Y,F-codoped monoclinic ZrO₂ (P21/c) with Y on 12.5% of cation sites and F on 6.25% of anion sites, cell and ions relaxed to zero stress, single Zr₂₈Y₄O₆₀F₄ SQS cell by HSE06 on r²SCAN+rVV10 geometries (remark: not checked against measurements) → theoretical E_g (counting any defect levels) 5.4 eV
TiO₂ in the rutile structure with Ga on 2 of the Ti sites and 1 O site left vacant in 16 formula units, most stable of the configurations tested, unstressed, monoclinic Cm by DD-PBE0 on r²SCAN+rVV10 geometries (remark: not checked against measurements) → theoretical E_g 3.3 eV